DFT results

Task: estimate the HISS result for Sn_Ga-H complex near the a-SiO<sub>2</sub>/a-InGaZnO<sub>4</sub> interface (2.6 Å into the amorphous InGaZnO4 from interface 1) (remark: one site in one model; shallow levels aren't counted).
Answer: only stable charge state within the gap of amorphous InGaZnO<sub>4</sub> 2 e